1. La3Zn8Al3 intermetallic [Immm]: r²SCAN unscreened Drude ħω_p 3.39 eV, minimum Drude plasma frequency over polarization directions 2.75 eV, lowest plasmon frequency 13.00 eV, −ε_1/ε_2 at 633 nm 0.26, solar absorptance of an opaque sample 36 %, T_vis of a 10 nm film 19 %